Simulation summary

Task: estimate the PBEsol result for HfCr4In3 (space group P4/mmm, no. 123).
Answer: elastic constant C13 87.95 GPa, elastic constant C33 153.3 GPa, elastic constant C44 87.95 GPa, maximum local spin moment 2.894 μ_B, ν_VRH 0.289 and longitudinal sound speed in the polycrystalline material 4.490 km/s

Task: estimate the PBEsol result for Ba2SrCl6 (space group P-62m).
Answer: elastic constant C13 27.42 GPa, elastic constant C33 57.72 GPa, elastic constant C44 20.18 GPa, ν_VRH 0.307, longitudinal sound speed in the polycrystalline material 4.017 km/s and transverse elastic wave velocity in the polycrystal 2.118 km/s

Task: estimate the HSE06 result for MgMn2B2 (space group I4/mmm) (remark: doubtful: it relaxed to a cell whose proportions differ from the given one's by over 8%).
Answer: elastic constant C13 15.89 GPa, elastic constant C33 182.3 GPa, elastic constant C44 56.70 GPa, maximum local spin moment 3.845 μ_B and ν_VRH 0.205

Task: estimate the PBEsol result for Li3TaS3Te (space group R3m, no. 160).
Answer: elastic constant C13 8.56 GPa, elastic constant C33 14.25 GPa, elastic constant C44 9.84 GPa, ν_VRH 0.271, longitudinal sound speed in the polycrystalline material 2.482 km/s and transverse elastic wave velocity in the polycrystal 1.390 km/s

Task: estimate the PBEsol result for V2PdCu (space group P4/mmm, no. 123).
Answer: elastic constant C13 158.8 GPa, elastic constant C33 304.7 GPa, elastic constant C44 123.6 GPa and ν_VRH 0.332

Q: What does PBEsol give for La2CoAlO6 (space group R-3)?
A: The elastic constant C13 is 127.7 GPa, the elastic constant C33 is 365.9 GPa, the elastic constant C44 is 91.81 GPa, the ν_VRH is 0.363, the longitudinal sound speed in the polycrystalline material is 6.254 km/s and the transverse elastic wave velocity in the polycrystal is 2.903 km/s.

Q: What does r²SCAN+D3(BJ) give for magnesium thioaluminate (space group R-3m, no. 166)?
A: The elastic constant C13 is 14.03 GPa, the elastic constant C33 is 49.15 GPa, the elastic constant C44 is 13.48 GPa and the ν_VRH is 0.261.

Task: estimate the r2SCAN result for Au3Mg (space group I4/mmm, no. 139).
Answer: elastic constant C13 116.3 GPa, elastic constant C33 157.3 GPa, elastic constant C44 45.85 GPa, ν_VRH 0.387, longitudinal sound speed in the polycrystalline material 3.364 km/s and transverse elastic wave velocity in the polycrystal 1.443 km/s

Task: estimate the GAM result for RuNiAl2 (space group P4/mmm, no. 123).
Answer: elastic constant C13 108.2 GPa, elastic constant C33 306.5 GPa, elastic constant C44 130.3 GPa, ν_VRH 0.228, longitudinal sound speed in the polycrystalline material 6.852 km/s and transverse elastic wave velocity in the polycrystal 4.067 km/s

Q: What does PBEsol give for InFeRh4Al2 (space group P4/mmm, no. 123) (remark: not the ground state)?
A: The elastic constant C13 is 165.4 GPa, the elastic constant C33 is 287.9 GPa, the elastic constant C44 is 104.5 GPa, the maximum local spin moment is 3.200 μ_B, the ν_VRH is 0.325 and the longitudinal sound speed in the polycrystalline material is 5.748 km/s.

Q: What does LDA give for Fe2PtCoNi4 (space group P4/mmm, no. 123)?
A: The elastic constant C13 is 201.6 GPa, the elastic constant C33 is 356.3 GPa, the elastic constant C44 is 158.4 GPa, the maximum local spin moment is 2.772 μ_B, the spin-orbit-induced magnetic anisotropy energy (positive for an easy axis) is -0.005 meV atom⁻¹ and the uniaxial magnetocrystalline anisotropy constant Ku (positive for easy axis) is -0.076 MJ/m³.

Q: What does r2SCAN give for KGaSiS4 (space group I-4, no. 82)?
A: The elastic constant C13 is 17.87 GPa, the elastic constant C33 is 36.67 GPa, the elastic constant C44 is 13.94 GPa, the ν_VRH is 0.260, the longitudinal sound speed in the polycrystalline material is 4.463 km/s and the transverse elastic wave velocity in the polycrystal is 2.543 km/s.